Simulation summary

Formula, Symmetry, System, Theory, Remark, Result
gaseous BMe2(NHtBu), -, name: (tert-butylamino)dimethylborane, G0W0@ωB97X-D3(BJ)//ωB97X-D3(BJ), -, "binding energy of occupied level 1 (counted from the highest, with levels of like energy grouped) 9.6 eV; binding energy of occupied level 2 (counted from the highest, with levels of like energy grouped) 10.8 eV; binding energy of occupied level 3 (counted from the highest, with levels of like energy grouped) 11.5 eV; binding energy of occupied level 4 (counted from the highest, with levels of like energy grouped) 12.3 eV; binding energy of occupied level 5 (counted from the highest, with levels of like energy grouped) 13.2 eV; binding energy of occupied level 6 (counted from the highest, with levels of like energy grouped) 13.5 eV"
bare Rh(111), -, "band of the skeletal bend at N bonded to two C and two Rh (mixed with the symmetric Rh-N stretch of N bonded to two C and two Rh; rock of CH3 bonded to N; the higher in wavenumber of 2 such; one mode per cell) at the reacting site before the step NMe2* + H* → HNMe2 (earlier: HNMe2 dissociates at a bond to H), 1.0 nm² cell", DFT-PBEsol, such values missed their lab check in r2SCAN+rVV10, harmonic wavenumber 507 cm-1
"uncovered (100) face of Si₀.₅Ge₀.₅, reconstructed into asymmetric dimers with primitive (2×2) periodicity", -, "Cl atom (in CH3AlCl; bonded to Al, and to Si of the surface) of reacted AlMe2Cl (split into CH3AlCl (on Ge and Si) and CH3 (on Si)), at a coverage of 0.82/nm²", PBEsol ΔSCF on r²SCAN+rVV10 geometries, not checked against measurements; one random arrangement of the alloy; other products may be lower, core-level Cl 2p3/2 binding-energy shift (relative to Cl bonded to Al in gaseous AlMe2Cl) -0.55 eV
overlayer of OH on Al-terminated NiAl(100), -, simulation cell of 1.0 nm² in the surface plane, RPBE//rev-vdW-DF2, not checked against measurements, "mean formation energy per adsorbate (1.0 per nm², against H2O(g) and H2(g)) -1.51 eV; mean formation energy per adsorbate (4.0 per nm², against H2O(g) and H2(g)) -1.50 eV; mean formation energy per adsorbate (6.0 per nm², against H2O(g) and H2(g)) -1.48 eV; mean formation energy per adsorbate (8.0 per nm², against H2O(g) and H2(g)) -1.39 eV; mean formation energy per adsorbate (10.0 per nm², against H2O(g) and H2(g)) -1.36 eV; mean formation energy per adsorbate (12.1 per nm², against H2O(g) and H2(g)) -1.33 eV"
reaction Ni(PF3)4(g) + SiHCl3(g) + H2(g) → NiSi(s) + 4 PF3(g) + 3 HCl(g), -, -, optB88-vdW//rev-vdW-DF2, "this method missed its lab check, putting depositions too far uphill", reaction free energy with each gas at 1 bar (200 °C) 0.13 eV; reaction free energy with each gas at 1 bar (300 °C) -0.48 eV; reaction free energy with each gas at 1 bar (400 °C) -1.09 eV
Ga₂Se₂Te quintuple layer of α-In₂Se₃ type (Se-Ga-Te-Ga-Se from the top), -, "relaxed from a polar start, tetrahedral metal below and octahedral metal above", DFT-r2SCAN, not checked against measurements; the polar form is unstable; another form is lower than the polar one, lattice constant 3.879 Å
aqueous [La(HO2)2(OH)(H2O)3], -, "roughly dodecahedral, singlet, ligand bound by 2 O and 2 OH, protonated at coordinated O ×2; ligand, in any protonation state: peroxide", ωB97M-V/SMD//B3LYP-D4 with 12 explicit outer waters, -, total intrinsic atomic orbital charge on the outer waters -0.14 e
α-aluminum(III) oxide, -, "F_{O}-N_{O} complex, charge -1, spin 1/2, about C1 symmetry, nucleus: O with 4 Al at 1.84 to 2.09 Å, 2.09 Å from the atom with the most spin", DFT-HSE06, this charge is never the stable one, isotropic ¹⁷O hyperfine coupling a -62.2 MHz; axial ¹⁷O hyperfine coupling b (A∥ = a + 2b) -3.97 MHz; quadrupole coupling eQVzz/h of ¹⁷O 2.55 MHz; field-gradient asymmetry η 0.50; net spin on the atom (in its Voronoi cell) 0.036 electrons; net s spin on the atom (in its PAW sphere) 0.006 electrons
bare Ni(111), -, "etch step HBr(g) → Br (on 3 Ni) + H (on 3 Ni) (HBr breaking its H-Br bond), 0.83 nm² cell", r²SCAN+rVV10, not checked against measurements, reaction energy (from the separated reactants to the product) -2.47 eV
titanium(III) nitride, "Fm3̄m, cubic", "Rh diffusion via vacancies, substitutional on the Ti site, paired with V_Ti", RPBE on r²SCAN geometries, the same calculation in r2SCAN missed its lab check, activation energy of diffusion at a fixed vacancy concentration 2.26 eV
Sc(Me-amd)3 adsorbed on Al/Sc-terminated Al3Sc(111) precovered with 6.9 H per nm², -, "2.03 nm² cell, Me-amd: N,N'-dimethylacetamidinate", optB88-vdW//rev-vdW-DF2, the same calculation in rev-vdW-DF2 missed its lab check on clean surfaces; the search may have missed a lower arrangement of the layer; it binds differently on the clean surface, change in adsorption energy from the clean surface (positive if weaker) 0.58 eV
Al₀.₂₅Ga₀.₇₅N/GaN(0001) with the Al₀.₂₅Ga₀.₇₅N coherently strained to the substrate, -, Ga atom (bonded to 3 N at 1.95 to 2.00 Å; 1.9 Å from the defect's centre; 4.1 Å into the GaN from the interface at the N face (000-1) of GaN) at an N vacancy (charge 0; spin moment 1 μB; 3.6 Å into the GaN from the interface at the N face (000-1) of GaN) in a stack, r²SCAN ΔSCF on HSE06 geometries, "atoms' shifts narrowly missed their lab check; one small model of the interface; the alloy is an ordered stand-in; the mean of any spin-split line; includes a move of the unpaired electrons, which photoemission may not show", core-level Ga 2p binding-energy shift (relative to the same atom without the defect) -0.23 eV
cubic yttrium sesquioxide, -, "Sb_{Y}, Y site surrounded by 6 O atoms averaging 2.28 Å away, m_tot(q = 0) = 0 μB, m_tot(q = -1) = 1 μB, q = -1 not in its ground-state configuration", DFT-HSE06, one charge is never the lowest (negative U); from an extrapolated curve; such values missed their lab check, "relaxation energy (charge -1, from the geometry of charge 0) 1.81 eV; Huang Rhys factor (charge -1, from the geometry of charge 0) 77"
non-crystalline In-Zn oxide of metal composition In:Zn = 1:5, -, "O atom (bonded to 4 Zn; 3.01 Å from the defect) at interstitial H (charge -1; as H on metal; nearest metals Zn at 1.6 Å, Zn at 1.7 Å, Zn at 2.9 Å, Zn at 3.2 Å and Zn at 3.2 Å)", HSE06 on r²SCAN geometries, such values missed their lab check; a learned potential made the glass; usually not the lowest form at this charge; includes a lasting rearrangement of the glass, quadrupole coupling C_Q of ¹⁷O 1.59 MHz
"first transition state (TS1) of aqueous Si–N bond cleavage by H2O, assisted by NH₃, in the Si(NHSiH₃)₂(NH₂)-NHSiH₃ cluster model of silicon nitride", -, "3 further explicit waters, etchant at 1 mol/L, associative path; at this point: Si-O forms and H transfer", ωB97M-V/SMD//B3LYP-D4, -, Si-N Wiberg bond order (bond to the leaving group) 0.74; intrinsic atomic orbital charge on the central Si 1.68 e; intrinsic atomic orbital charge on the leaving N -1.17 e; Si-O Wiberg bond order (forming bond) 0.41
molecule of O₂ occupying an interstice in an amorphous oxide of In and Ga in the atomic ratio 1:5, -, "located by a void, where at net charge 0 it sits as triplet molecular O₂, one end forming a 2.55 Å In–O bond and the other O free of metal bonds, electron chemical potential at the CBM, referred to gaseous O₂", DFT-r2SCAN, "a learned potential made the glass; not checked against measurements, and a related check on crystals missed; without dispersion; one site in one model", formation energy (charge -1) 0.12 eV; formation energy (charge -2) -0.36 eV
zinc-blende AlN co-doped with 8.33% Ti on the cation sublattice and 8.33% C on the anion sublattice, -, "no applied stress, one SQS realization with cell contents Al₄₄Ti₄C₄N₄₄", HSE06 on r²SCAN+rVV10 geometries, not checked against measurements, highest filled level relative to the wurtzite phase's (aligned at the anions) -0.29 eV; lowest empty level relative to the wurtzite phase's (aligned at the anions) -0.89 eV
gaseous MnF2, -, name: manganese difluoride, binary-encounter-Bethe (BEB) theory on G0W0 levels//ωB97X-D3(BJ), not checked against measurements, peak total electron-impact ionization cross section 6.07 Å²; electron energy at the peak of the ionization cross section 114 eV
interstitial oxygen near the HfO₂/Si(001) heterointerface, -, "0.6 Å into the Si from interface 1, the upper (001) face of Si against HfO2, bonded to 2 Si at charge 0, bonded to 1 Hf + 1 Si at charge -2, Fermi level at the VBM of Si, against O2 molecules", HISS, one site in one model; not converged with the cell's size; not checked against measurements, formation energy (charge 0) -4.64 eV
the gas-phase insertion Ti(N(CH3)2)2Cl2 + SiF2 → Ti(N(CH3)2)2(SiClF2)Cl, -, -, ωB97X-D3(BJ), -, reaction entropy at 298 K and 1 bar -177.2 J/(mol K); zero-point contribution to the reaction enthalpy 7.5 kJ/mol
"hydroxylated monoclinic HfO2(-111), with 2.3 terminal OH and 2.3 bridging OH per nm²", -, "band of the O-H stretch of hydrogen-bonded OH bonded to Hf and In (one mode per cell) at the reacting site after the step O-H* + InMe3 → O-InMe2* + CH4, 1.3 nm² cell", DFT-PBEsol, "not checked against measurements; another conformer than in r2SCAN+rVV10; noisy force constants; the product may have lower forms; rough, from few k-points", "infrared intensity (per cell, summed over both in-plane directions) 100 km/mol"
nitrided SiO₂ on the 4H-SiC{0001} faces, -, C atom (bonded to 4 Si at 1.81 to 1.87 Å; 2.8 Å from the defect's centre; 1.5 Å into the 4H-SiC from the interface at the Si face (0001) of 4H-SiC) at interstitial H (charge -1; 0.7 Å into the amorphous SiO2 from the interface at the Si face (0001) of 4H-SiC) in a stack, r²SCAN ΔSCF on HSE06 geometries, atoms' shifts narrowly missed their lab check; one small model of the interface, core-level C 1s binding-energy shift (relative to the same atom without the defect) 0.32 eV
uncovered (110) face of molybdenum, -, "O atom (bonded to C and Ru) of intact adsorbed Ru(acac)3, at a coverage of 0.65/nm²", r²SCAN ΔSCF on r²SCAN+rVV10 geometries, "not checked against measurements; partly dissociated, with a bond stretched by over 18%; at best metastable, as a reacted form is lower; a charge-transfer final state, so the main line may lie higher", "core-level O 1s binding-energy shift (relative to O bonded to 2 H in gaseous H2O, after adding the adsorbate-free surface's work function) -3.81 eV; final-state (screening) part of the O 1s shift (relative to O bonded to 2 H in gaseous H2O, after adding the adsorbate-free surface's work function) -4.92 eV"
short-circuited CoSi₂(001)/Hf₀.₅Zr₀.₅O₂(001)/CoSi₂(001) capacitor with a ferroelectric Pca2_1 film and Si-terminated electrodes, -, "8 cation planes thick, ordered alloy, fluorite-type CoSi2 strained to fit the film, abrupt single-domain model, polarization counted from cubic fluorite, with 1/2 H added for each outermost cation at its top interface, polarized toward the top interface", r²SCAN+rVV10, not checked against measurements; the electrode is strained by up to 5.1%, shift of the top interface's electron barrier from the stoichiometric interface's -0.53 eV